Simulation summary

VMoCl6 (P-31m), on the lattice of VMoBr6 by HSE06 => maximum local spin moment 2.002 μ_B
GaAl₂N₃ (Immm) by PBE => lattice constant a 2.928 Å, b-axis length 4.139 Å, c-axis lattice parameter 8.790 Å, theoretical density 5.166 g/cm3, ⟨d_NN⟩ 2.043 Å, distance from gallium to the closest atom in its first coordination shell 2.070 Å
TaW₂Mo (C2/m), C2/m order with 44% unlike pairs by r2SCAN+rVV10 => electronic DOS in a window of about ±0.4 eV centered on the Fermi energy 0.410 states/eV per atom
3R-MoS₂ (R3m), at 1 GPa by PBE+D3(BJ) => volumetric strain -1.878 %